Computed values

We ran a hydrogen-like model (on r2SCAN+rVV10's band mass) on Na at an interstitial site (Na_i) in Ga4SnSb2Te [I-42m] (remark: a hydrogen-like estimate) and found that its donor depth below Ec is 0.00 eV and its energy separation between the deepest defect level and the nearest band edge is 0.00 eV.